monoclinic Rb2PH2 [Cm] was studied in an optimally tuned hybrid (PBE-based), where its short-range HFX fraction αSR (tuned) equals 32.5 % and its spread of the Wannier function used for tuning equals 3.75 Å².
orthorhombic HfLaO2N [Ima2] was studied in an optimally tuned hybrid (PBE-based), where its short-range HFX fraction αSR (tuned) equals 17.2 % and its spread of the Wannier function used for tuning equals 2.41 Å².
RbNaGa2H4 [P21/m] was studied in an optimally tuned hybrid (PBE-based), where its short-range HFX fraction αSR (tuned) equals 40.1 % and its spread of the Wannier function used for tuning equals 4.83 Å².
monoclinic ZnLi2GeSe4 [Pc] was studied in an optimally tuned hybrid (PBE-based), where its short-range HFX fraction αSR (tuned) equals 34.2 % and its spread of the Wannier function used for tuning equals 2.29 Å².
rhombohedral Ti2ZnMgO6 [R3] was studied in an optimally tuned hybrid (PBE-based), where its short-range HFX fraction αSR (tuned) equals 23.5 % and its spread of the Wannier function used for tuning equals 1.06 Å².
orthorhombic CuLa2CsS4 [Cmcm] was studied in an optimally tuned hybrid (PBE-based), where its short-range HFX fraction αSR (tuned) equals 33.5 % and its spread of the Wannier function used for tuning equals 2.50 Å².
Within an optimally tuned hybrid (PBE-based), rhombohedral MgNa3SbTe [R3m] is found to have a short-range HFX fraction αSR (tuned) of 43.9 % and a spread of the Wannier function used for tuning of 3.33 Å².
Within an optimally tuned hybrid (PBE-based), rock-salt AgCl [Fm-3m] is found to have a short-range HFX fraction αSR (tuned) of 40.0 % and a spread of the Wannier function used for tuning of 0.75 Å².